Calculated properties

Task: estimate the HSE06 result for TaMo in No. 12.
Answer: calculated band-gap energy 0.0 eV

Task: estimate the PET-OMAD-S (machine-learned potential) result for Pt₂S₂SeTe in No. 1 (P1 site ordering, fraction of unlike pairs = 58%) (remark: doubtful: it includes the strain energy of another functional's geometry).
Answer: heat of formation -0.4 eV atom⁻¹

Task: estimate the r2SCAN result for a nanosheet of bismuth telluride chloride (BiTeCl) (remark: doubtful).
Answer: ionization potential 6.2 eV

Q: What does r2SCAN give for NiAs-type PtSn in P63/mmc (+2.4% shear strain between [11-20] and [1-100])?
A: The mean NN distance is 2.748 angstrom, the d_min(Sn–first shell) is 2.754 angstrom and the maximum distance from Sn to its first-shell neighbors is 2.758 angstrom.

Task: estimate the r2SCAN result for Ca2In3Cu2 in C2/m.
Answer: electronic density of states near the Fermi level (within about 0.2 eV) 0.406 states/eV per atom

Q: What does MS-PBEl give for CrPt₅ in No. 6 (+1.2% [010] uniaxial strain)?
A: The electronic density of states near the Fermi level (within about 0.4 eV) is 1.084 states/eV per atom and the maximum atom-resolved spin moment is 2.869 μB.

Task: estimate the PET-OMat-S (machine-learned potential) result for CrPd₄Au₃ in No. 139.
Answer: Hill shear modulus 42.98 GPa, Hill Young's modulus E_H 116.8 GPa, stiffness matrix element C11 169.0 GPa, stiffness matrix element C12 111.5 GPa, stiffness matrix element C13 127.3 GPa and stiffness matrix element C33 173.6 GPa

Q: What does SevenNet-l3i5 (machine-learned potential) give for In₃GaAl₂As₆ in No. 21?
A: The Debye temperature derived from elastic moduli is 259.4 K.

Q: What does vdW-DF3-opt2 give for TiMoTaC₃ in No. 156?
A: The V/N is 10 Å3/atom.

Task: estimate the HSE06 result for TiCo₂Sn in No. 123 ((001) in-plane biaxial strain of +1%, no out-of-plane cell relaxation) (remark: doubtful).
Answer: calculated band-gap energy 0.0 eV

Q: What does PET-OMat-S (machine-learned potential) give for Cd₅HgSTe₅ in No. 25?
A: The lowest zone-center optical phonon frequency (negative if imaginary) is 22.68 cm^-1.

Q: What does SOGGA give for La₈As₄Sb₃P in No. 139 (+4.5% [001] uniaxial strain, lateral dimensions fixed)?
A: The E_strained − E_unstrained is 25.69 meV atom⁻¹ and the σ (uniaxial, tension positive) is 5.646 GPa.

Q: What does rVV10 give for C₄MnNTe₅ in No. 15?
A: The magnetic moment is 0.1 μ_B/atom.

Q: What does r2SCAN give for Al₆Si₅ in No. 167 (-1% [0001] uniaxial strain)?
A: The average electron effective mass is 0.36 mₑ.

Q: What does r2SCAN+D3(BJ) give for HfVSn₂S₈ in No. 156?
A: The heat of formation is -1.0 eV atom⁻¹.

Q: What does PBEsol give for Fe7Co3PdNi3 in P4mm (remark: without LO-TO splitting)?
A: The highest phonon wavenumber at q = 0 (without LO–TO splitting) is 287 cm^-1.